Computed values

α-Ga2O3 (+3% biaxial strain parallel to (10-10), zero out-of-plane strain) was studied in DFT-PBEsol, where its strain energy per atom equals 24.07 meV atom⁻¹ and its mean in-plane normal stress in the tension-positive convention equals 12.73 GPa.

Within revTPSS, AlGaLiNaS4 (I-4, #82) is found to have an effective mass of electrons of 0.36 m_e.

Within MACE-MPA-0 (machine-learned potential), CuNbO6V (P1, #1) is found to have a modulus of rigidity (Hill average) of 21.84 GPa, an isotropic Young's modulus in the Voigt–Reuss–Hill (VRH) scheme of 51.78 GPa, a highest Γ-point phonon frequency of the simulation cell of 841.5 1/cm, a Voigt-Reuss-Hill Poisson ratio ν_VRH of 0.185, a longitudinal sound speed in the polycrystalline material of 3.786 km s⁻¹ and a speed of sound (shear waves, polycrystal) of 2.353 km s⁻¹.

Au2CdSnSeTe3 (Cm) was studied in DFT-PBEsol, where its θD from elastic constants equals 144.4 K.

Within G0W0+BSE, NaH3N3C3O3Cl (R3m) (-2.25% biaxial strain in the (0001) plane, other dimensions held) (remark: doubtful: the step to a band edge, which was taken from another method's bands, may not hold here) is found to have an optical gap (lowest bright exciton) of 7.471 eV.

Within BEEF-vdW, C2NbSi (P6_3mc, #186) is found to have an average volume per atom of 12.4 Å^3/atom.

Within DFT-HSE06, Se2Te3Zn5 (I-4m2, #119) is found to have a theoretical direct band gap of 1.986 eV, a hole effective mass mh* harmonically averaged over directions of 0.275 m_e, a modulus of rigidity (Hill average) of 25.85 GPa, an isotropic Young's modulus in the Voigt–Reuss–Hill (VRH) scheme of 66.64 GPa, a c11 of 93.70 GPa and a c12 of 24.03 GPa.

InS3Y (Pnma, #62) was studied in r2SCAN+D3(BJ)-ATM, where its heat of formation equals -1.64 eV/atom.

Within mBJ, HgMgTe2 (P-4m2, #115) (+1% isotropic strain within the (001) plane) is found to have a theoretical direct band gap of 1.319 eV.

ZnIn2TiO6 (R3) was studied in DFT-PBEsol, where its static εr equals 21.4.

Pb4CdS3Se2 (I4mm) was studied in DFT-PBEsol (remark: without LO-TO splitting), where its highest optical phonon frequency at Γ equals 210 1/cm.

Within PBEsol+U, Ag3Cu3O2 (P1, #1) (remark: doubtful: it includes the strain energy of another functional's geometry) is found to have an E_mix (ref. Ag3O and Cu3O, both P-31m) of 18.17 meV atom⁻¹.

NaInO2 (R-3m) was studied in DFT-r2SCAN, where its theoretical band-gap energy equals 2.69 eV. In the lab, it shows a band gap of 3.9 eV (powder).

Within DFT-r2SCAN, Cu2MgY (Fm-3m, #225) is found to have an electronic DOS in a window of about ±0.2 eV centered on the Fermi energy of 0.736 states/eV per atom, a ⟨vF⟩ of 4.854 10⁵ m/s, an isotropically averaged Drude plasma energy of 5.572 eV and a (ρλ)_avg over directions of 9.516 10⁻¹⁶ Ω m².

Within DFT-PBEsol, B6MgTi2 (P6/mmm, #191) is found to have a bulk resistivity at room temperature of 9.8 uOhm cm.

TaTi5 (P-62m, #189) was studied in DFT-PBEsol (remark: doubtful: the cell is unstable against strain in DFT), where its c11 equals 23.75 GPa, its c12 equals 268.8 GPa, its c13 equals 95.27 GPa, its c33 equals 215.1 GPa and its c44 equals 22.10 GPa.